Simulation summary

When MoPt in Pmma (+3.6% shear strain between [010] and [001]) is calculated with MEAM (force field), the E_strained − E_unstrained is 3.058 meV per atom and the shearing stress (τ) is 1.823 GPa.

We ran HSE06 hybrid DFT on Ag2 S3 Se1 Si1 Zn1 in Cm, no. 8 and found that its atomic volume is 22 A^3/atom.

When ScSi2TaO8 in I-4 is calculated with r2SCAN meta-GGA, the atomic volume is 9 A^3/atom.

We ran DFT (PBEsol) on Cu2InGaSe2S2 in Fmm2 and found that its wavenumber of the lowest-lying optical phonon at the Brillouin zone centre (negative if imaginary) is 58.80 cm^-1.

When the manganese germanide Mn2Ge in I4/mmm, no. 139 is calculated with r2SCAN meta-GGA, the magnetization M is 2.3 μB per atom.

We ran r2SCAN meta-GGA on As2 Ga5 In1 P4 in P3m1, no. 156 and found that its ρ is 4.649 g/cm3, its average nearest-neighbor distance is 2.399 angstrom, its unit-cell edge length a is 3.951 angstrom, its lattice constant c is 19.48 angstrom and its mean distance between the gallium site and the 4 closest atoms is 2.404 angstrom.

When M'-LuTaO4 in P2/c, no. 13 (+2.4% biaxial strain in the (100) plane, other dimensions held) is calculated with optB88-vdW, the calculated minimum vertical band gap is 4.379 eV.

When Bi1 Cu1 O1 S1 in P4/nmm, no. 129 is calculated with PBEsol+SOC, the calculated minimum vertical band gap is 0.363 eV. When it is measured, the band gap is 1.07 eV (approximate).

When the Hf-Mn-Ru compound HfMnRu2 in P4/mmm, no. 123 is calculated with MACE-MPA-0 (machine-learned potential), the E_form is -0.4 eV/atom.

We ran PET-OMat-S+D3(BJ) (machine-learned potential) on Bi1 F12 Mg1 Sb1 in P1, no. 1 (+3% biaxial strain in the (001) plane, other dimensions held) and found that its wavenumber of the lowest-lying optical phonon at the Brillouin zone centre (negative if imaginary) is 60.84 cm^-1.

We ran r2SCAN meta-GGA on the Pt-Li compound Pt3Li2 in P-3m1, no. 164 and found that its phonon resistivity ρ_ph perpendicular to c at T = 300 K is 3.398 μΩ-cm, its phonon-limited electrical resistivity ρ_c at 300 K is 223.7 μΩ-cm, its e-ph coupling constant is 0.279 and its electron mean free path at 300 K is 20.50 nm.

When Au2 Bi2 Cs1 K1 Rb2 in Pm, no. 6 is calculated with mBEEF, the E_form is -0.5 eV/atom.

When the vanadium molybdenum arsenide VMoAs2 in P-3m1, no. 164 (on the lattice of VMoP2) is calculated with HSE06 hybrid DFT, the calculated E_gap is 0.0 eV.

We ran PET-OMat-S (machine-learned potential) on F5 Li2 O1 W1 in Cm, no. 8 and found that its Voigt–Reuss–Hill shear modulus is 33.08 GPa, its isotropic Young's modulus in the Voigt–Reuss–Hill (VRH) scheme is 83.18 GPa, its Poisson's ratio (Hill) is 0.257, its longitudinal acoustic velocity (polycrystalline average) is 4.475 km s⁻¹, its polycrystalline transverse sound velocity is 2.558 km s⁻¹ and its θ_D from the mean sound velocity is 377.5 K.

We ran r2SCAN meta-GGA on Ca3SiF2 in Cmcm (remark: without LO-TO splitting) and found that its ω_max(Γ) is 453 cm^-1.

When GaAlBP3 in Imm2 is calculated with HSEsol, the CBM effective mass is 0.35 mₑ.

We ran HSE06+D3(BJ) on N9 Sb1 in R-3, no. 148 (at 2 GPa) and found that its wavenumber of the lowest-lying optical phonon at the Brillouin zone centre (negative if imaginary) is 76.71 cm^-1.

We ran PET-OMat-S (machine-learned potential) on the Nb-V-Mo compound Nb5VMo2 in C2, no. 5 and found that its wavenumber of the lowest-lying optical phonon at the Brillouin zone centre (negative if imaginary) is 147.3 cm^-1.

When Mg2 N4 Si1 Sn1 in I-4, no. 82 is calculated with HISS, the calculated minimum vertical band gap is 4.556 eV.

When Au1 F1 Ra1 Se1 in P4/nmm, no. 129 is calculated with HSE12s, the atomic volume is 23 A^3/atom.

We ran HSE06+D3(BJ) on Ge1 S2 Se2 Si1 in Imma, no. 74 and found that its atomic volume is 24 A^3/atom.

When the Li-Tl compound Li3Tl in Fm-3m, no. 225 is calculated with r2SCAN meta-GGA (remark: without LO-TO splitting), the ω_max(Γ) is 347 cm^-1.

When the Zr-Pt compound ZrPt2 in Immm, no. 71 (on the lattice of NbPt2) is calculated with HSE06 hybrid DFT, the wavenumber of the lowest-lying optical phonon at the Brillouin zone centre (negative if imaginary) is 103.8 cm^-1.

When the hafnium zirconium nickel sulfide HfZrNiS4 in Cm, no. 8 is calculated with MACE-MPA-0+D3(BJ) (machine-learned potential), the K_0 is 92 GPa.

We ran DFT (PBEsol) on the Mg-Sc-Zr compound MgScZr in P4/nmm, no. 129 and found that its K_0 is 60 GPa.

We ran HSE06 hybrid DFT on the hafnium oxide HfO2 in C2/m, no. 12 and found that its calculated E_gap is 6.2 eV. Experimentally, HfO2 (phase not stated) has a band gap of 5.5 eV.

We ran r2SCAN meta-GGA on the Sr-Mg-Al-In compound Sr2MgAlIn2 in P1, no. 1 and found that its calculated E_gap is 0.0 eV.

When Sb4GaNAs4 in I-4 is calculated with r2SCAN meta-GGA, the wavenumber of the lowest-lying optical phonon at the Brillouin zone centre (negative if imaginary) is 56.55 cm^-1.

We ran HSE06 hybrid DFT on the Mg-Ga compound MgGa5 in P-62m, no. 189 and found that its atomic volume is 19 A^3/atom.

We ran HISS on Ag2 S4 Si1 Zn1 in I-4, no. 82 (+1.6% uniaxial strain along [110]) and found that its wavenumber of the lowest-lying optical phonon at the Brillouin zone centre (negative if imaginary) is 40.11 cm^-1.

We ran HSE06 hybrid DFT on Ta2W2Ir in I4/mmm and found that its calculated E_gap is 0.0 eV.

We ran vdW-DF3-opt1 on B1 HfN and found that its mean density of states in a window of roughly ±0.2 eV centred on E_F is 0.301 states/eV per atom and its average Fermi velocity is 10.96 10⁵ m/s.